Computed values

With r2SCAN+rVV10//rev-vdW-DF2, we obtain for H₂ on TaSi₂(10-12) with Si termination and an H precoverage of 15.7 per nm² (A = 1.53 nm²) (remark: the same calculation in rev-vdW-DF2 missed its lab check on clean surfaces; the surface itself rearranges; the layer rearranges into a lower form than its reference; the search may have missed a lower arrangement of the layer) an adsorbate binding energy (negative = attractive) of -0.05 eV and a coverage-induced change in adsorption energy from the clean surface (positive if weaker) of 0.00 eV.
With RPBE//rev-vdW-DF2, we obtain for Ir(acac)(CO)₂/Ir(100) (acac: acetylacetonate) (remark: the same calculation in rev-vdW-DF2 missed its lab check) an adsorbate binding energy (negative = attractive) of -1.04 eV and a formation energy referenced to solid Ir and gas-phase CH₄, H₂O and H₂ of 9.34 eV.
Calculations on CH₃CH(CH₃)NCHCH₃* on Al-terminated NiAl(100) with rev-vdW-DF2 (remark: this method missed its lab check) yield an adsorbate binding energy (negative = attractive) of -2.43 eV and a formation energy E_f with respect to gaseous CH₄, NH₃ and H₂ of 2.09 eV.
With HSE06-D3//r2SCAN+rVV10, we obtain for N₂O adsorbed on a bare In₀.₅Ga₀.₅As(110) slab (not dissociated, surface concentration 0.69E14 cm-2) (remark: the same calculation in r2SCAN+rVV10 missed its lab check; the alloy is an ordered stand-in) an electronic adsorption energy ΔE_ads, exothermic negative of -0.34 eV.
With optB88-vdW//rev-vdW-DF2, we obtain for Ru(Me-amd)2(CO)2 adsorbed on Ru(0001) precovered with 3.8 NH per nm² (1.59 nm² cell, Me-amd: N,N'-dimethylacetamidinate) (remark: the same calculation in rev-vdW-DF2 missed its lab check on clean surfaces) an adsorbate binding energy (negative = attractive) of -3.62 eV and a coverage-induced change in adsorption energy from the clean surface (positive if weaker) of 0.99 eV.
With r2SCAN+rVV10//rev-vdW-DF2, we obtain for CH₃* on Al-terminated θ-CuAl₂(001) with 6.8 I* per nm² already present (A = 1.46 nm²) (remark: the same calculation in rev-vdW-DF2 missed its lab check on clean surfaces; the surface itself rearranges) an adsorbate binding energy (negative = attractive) of -1.41 eV and a coverage-induced change in adsorption energy from the clean surface (positive if weaker) of 0.70 eV.
Calculations on MoO₂I₂ on Mo(110) with 10.7 preadsorbed NH per nm² (A = 1.12 nm²) with optB88-vdW//rev-vdW-DF2 (remark: the same calculation in rev-vdW-DF2 missed its lab check on clean surfaces; the layer rearranges into a higher form than its reference, and a lower one may exist) yield an adsorbate binding energy (negative = attractive) of -2.99 eV.
Calculations on SiH₃I* on Si-terminated Mo₅Si₃(110) with RPBE//rev-vdW-DF2 (remark: the same calculation in rev-vdW-DF2 missed its lab check; some starts fell apart, so it may be short-lived) yield an adsorbate binding energy (negative = attractive) of -0.55 eV and a formation energy E_f with respect to gaseous SiH₄, HI and H₂ of -1.16 eV.